Calculated properties

formula, symmetry, method, density of states at the Fermi energy [per eV per atom]
CoCu2, "Cmcm, No. 63", r²SCAN, 0.49
Mg5WRh6, Immm, r²SCAN, 0.35